crystal, symmetry, theory, result, expt.
Y-Mg-Pt-Au compound Y3Mg3PtAu2, P-62m, DFT-r2SCAN, "CIELAB lightness 83; colour parameter a* -5; CIELAB b* (+ yellow, − blue) 6; C*_ab 8", -
FHoO4S, Pnma, DFT-r2SCAN, mean atomic volume 13 A^3/atom, -
Ge2IBr3, C2/m, r2SCAN+rVV10, ΔE_f -0.5 eV atom⁻¹, -
Sc3Ni7Cu2, R-3m, DFT-r2SCAN, ε_2 at 3 eV excluding the intraband (Drude) term 11; ε_2 at 5 eV excluding the intraband (Drude) term 8.4, -
C13H12N4O, P21, r2SCAN+rVV10, avg. Bader vol. (C) 9.6 Å³; avg. Bader vol. (H) 6.4 Å³; avg. Bader vol. (O) 14.5 Å³; avg. Bader vol. (N) 14.6 Å³, -
wurtzite MgTe, P63mc, GW (G0W0@r2SCAN), computed energy gap 4.1 eV, "band gap 3.49 eV (β, wurtzite, direct)"
Nb-Pd-Bi compound NbPd6Bi, P4/mmm, DFT-r2SCAN, ρλ product along the least favorable axis 15.4 ×10⁻¹⁶ Ω m², -
Ca2Pd7Al12, P-6, DFT-r2SCAN, Fermi-level DOS projected onto Ca 3d orbitals (per eV per Ca atom) 0.36; Fermi-level DOS projected onto Pd 4d orbitals (per eV per Pd atom) 0.16; Fermi-level DOS projected onto Al 3p orbitals (per eV per Al atom) 0.36, -
rubidium silver titanium fluoride (RbAgTiF6), P312, DFT-r2SCAN, computed energy gap 3.0 eV, -
lanthanum platinum aluminum nitride (LaPtAlN), P4/nmm, DFT-r2SCAN, "CIELAB lightness 57; colour parameter a* 3; CIELAB b* (+ yellow, − blue) -8; C*_ab 9", -
yttrium palladium oxide (Y2Pd2O5), P42/m, DFT-r2SCAN, bulk modulus K 158 GPa, -
LaMoN3, C2/c, DFT-r2SCAN, average partial charge on lanthanum by Bader partitioning 2.04 e; average partial charge on molybdenum by Bader partitioning 2.21 e; average partial charge on nitrogen by Bader partitioning -1.42 e, -
ZrI2, Pmn21, DFT-HSE06, computed energy gap 0.7 eV, "band gap 0.1 eV (β (WTe2 type), approximate, electrical)"
BrHg3ITe2, C2/m, r2SCAN+rVV10, electron DOS effective mass 0.73 mₑ; effective conduction band density of states (300 K) 1.6e+19 per cm³; gap to the next-higher conduction band 0.06 eV; effective mass of holes 1.4 mₑ; hole DOS effective mass 1.7 mₑ; effective density of states in the valence band at 300 K 5.8e+19 per cm³, -
Tm-Ag-Sn compound TmAgSn, P63mc, DFT-r2SCAN, unscreened Drude plasma frequency ħω_p 2.08 eV; minimum unscreened ħω_p over polarizations 1.44 eV; lowest plasmon energy 13.22 eV; percentage of solar radiation absorbed by an opaque slab 50 %; luminous transmittance T_lum for a 10 nm thin film 16 %; energy width ΔE of the hyperbolic window 0.01 eV, -
niobium vanadium oxide (NbV2O6), P1, r2SCAN+U, energy offset ΔE to the next same-spin valence band 0.00 eV, -
Sr-Mg-Zn compound SrMg11Zn, C2/m, DFT-r2SCAN, volume-normalized absorption cross section of a small nanosphere in water (400–700 nm) 8.8 μm²/μm³; volume-normalized absorption cross section of a small nanosphere in water (700–1350 nm) 2.2 μm²/μm³, -
strontium palladium arsenide (Sr2PdAs3), Fmmm, r2SCAN+rVV10, volume-normalized absorption cross section of a small nanosphere in water (400–700 nm) 12 μm²/μm³; volume-normalized absorption cross section of a small nanosphere in water (700–1350 nm) 6.2 μm²/μm³, -
RbCuRhCl6, C2, r2SCAN+U+rVV10, volume magnetization μ_0M 0.048 T, -
cesium potassium manganese bromide (Cs3K3MnBr8), R-3m, r2SCAN+U+rVV10, electron DOS effective mass 0.28 mₑ; effective conduction band density of states (300 K) 3.8e+18 per cm³; gap to the next-higher conduction band in the same spin channel 1.16 eV; separation between the spin-up and spin-down conduction band minima 0.27 eV; effective mass of holes 24 mₑ; hole DOS effective mass 12 mₑ, -
sodium lithium platinum oxide (Na3LiPt2O6), C2/m, DFT-r2SCAN, first-neighbor distance r(Pt–O) 2.04 Å; first-neighbor distance r(Li–O) 2.13 Å; first-neighbor distance r(Na–O) 2.31 Å, -
rock salt CrN, -, DFT-HSE06, computed E_g^dir 1.87 eV, -
copper silicide (Cu7Si2), P-3m1, DFT-r2SCAN, ε_2 at 0.5 eV excluding the intraband (Drude) term 37; ε_2 at 0.75 eV excluding the intraband (Drude) term 18; ε_2 at 1 eV excluding the intraband (Drude) term 11; ε_2 at 1.25 eV excluding the intraband (Drude) term 5.8; ε_2 at 1.5 eV excluding the intraband (Drude) term 4.1; ε_2 at 2 eV excluding the intraband (Drude) term 6.2, -
Co3Li4O16Sb2Sn3, Cm, r2SCAN+U, average partial charge on lithium by Bader partitioning 0.90 e; average partial charge on cobalt by Bader partitioning 1.38 e; average partial charge on tin by Bader partitioning 2.53 e; average partial charge on antimony by Bader partitioning 3.00 e; average partial charge on oxygen by Bader partitioning -1.33 e, -